InAl2PAs2 in Imm2 / PBE / density 3.970 g/cm³ / mean distance to the nearest neighbour 2.446 Å / lattice constant a 4.106 Å / lattice constant b 12.27 Å / lattice constant c 5.807 Å / mean distance from In to its 4 nearest neighbours 2.620 Å
Pt3PdGe4 in Pm / PBEsol / density 12.66 g/cm³ / mean distance to the nearest neighbour 2.486 Å / lattice constant a 5.737 Å / lattice constant b 3.673 Å / lattice constant c 6.111 Å / β of the conventional cell 90.07 °
trigonal Zn4P2IBr in P3m1, #156, superlattice, 2/2 stacking / PBE+D3(BJ) / density 4.534 g/cm³ / mean distance to the nearest neighbour 2.386 Å / lattice constant a 4.012 Å / lattice constant c 27.86 Å / mean distance from I to its 3 nearest neighbours 2.771 Å / mean distance from Br to its 3 nearest neighbours 2.653 Å
monoclinic GaAlO3 in Cm, #8, superlattice, 1/1 stacking / PBEsol / density 3.479 g/cm³ / mean distance to the nearest neighbour 1.753 Å / lattice constant a 5.610 Å / lattice constant b 9.831 Å / lattice constant c 5.008 Å / β of the conventional cell 90.17 °